Simulation summary

Cs6Pb5InBr18 (P-1), (012) surface by r2SCAN+rVV10 → surface energy 0.25 J/m2
orthorhombic ClO4Sr2Ta (No. 57) by DFT (r2SCAN) → bulk modulus 51 GPa
monoclinic Cu3NiY2 (No. 11) by DFT-PBEsol → mean energy of a set of vacancies 1.36 eV
cubic BiNaSTe (No. 216), neutral Te vacancy by r2SCAN+rVV10 → change of the net moment by a vacancy 0.00 μB
trigonal Ag3MgPt5 (No. 157) by DFT (r2SCAN) → formation energy -0.23 eV/atom
monoclinic BHg23Mg8PS31 (No. 8) by HSEsol → volume 23.8 Å³/atom
LaFe2Al3 (P6/mmm) by DFT (r2SCAN) → density 5.13 g/cm³, cohesive energy 4.27 eV/atom, states at Fermi level 0.587 per eV per atom
orthorhombic Ag2GeS3 (No. 36) by DFT (r2SCAN) → net magnetic moment 0.00 μB/atom
trigonal GeHf3Se7 (No. 147) by DFT (r2SCAN) → calculated band gap 0.86 eV
rhombohedral C3Hf5N2(10-110) surface (No. 166) by DFT (r2SCAN) (remark: on (1 0 −1 10), N next to Hf, H to C and Hf) → barrier to splitting adsorbed NH3 in r2SCAN 0.78 eV, transition-state energy for splitting NH3 in r2SCAN -0.16 eV
monoclinic GdO4Rb2Sc (No. 10) by r2SCAN+rVV10 → bulk modulus 97 GPa
orthorhombic BaCuScSe3 (No. 63) by hybrid DFT (HSE06) → net magnetic moment 0.00 μB/atom
orthorhombic Bi5Br4I4La3O8 (No. 35) by a fit to the RPA's screening (on r2SCAN's bands) → inverse range of the screening 1.26 Å⁻¹
monoclinic H3NO3W(11-1) surface (No. 7) by r2SCAN+rVV10 → surface energy 0.83 J/m2
monoclinic H4Li2O6Te (No. 15) by r2SCAN+D4 → net magnetic moment 0.00 μB/atom
TaFeB (P-62m) by DFT (r2SCAN) → net magnetic moment 0.11 μB/atom
orthorhombic SeO2 (selenious anhydride) (No. 19) by r2SCAN+rVV10 → calculated least direct gap 3.83 eV
BiSbSe3 (P21/c) by r2SCAN+D4 → shear modulus 13 GPa, Young's modulus 33 GPa
trigonal Au4NTi2(0001) surface (No. 164) by DFT (r2SCAN) → surface energy 0.79 J/m2
Re5RuN2 (P2/m) by DFT (r2SCAN) → shear modulus 210 GPa, Young's modulus 535 GPa
orthorhombic GeSbSm2 (No. 63) by DFT (r2SCAN) → formation energy -1.14 eV/atom
trigonal BeNi3Pt8 (No. 164) by DFT (r2SCAN) → density 17.34 g/cm³, energy above competing phases 48 meV/atom, cohesive energy 5.47 eV/atom, states at Fermi level 0.49 per eV per atom
monoclinic AgCa2Si2(20-1) surface (No. 12) by DFT (r2SCAN) → adsorption energy of whole NH3 in r2SCAN -0.83 eV
Co2GaSb (P21) by r2SCAN+rVV10 → volume 13.8 Å³/atom